Computed values

LDA predicts that LaFBrI in R3m, No. 160 (remark: doubtful) has an electron effective mass m* of 1.08 m0.

MN12-SX predicts that hexagonal HfB$_{2}$ has a calculated energy gap of 0.0 eV. Experiment gives it a band gap of 0 eV (a metal, no gap).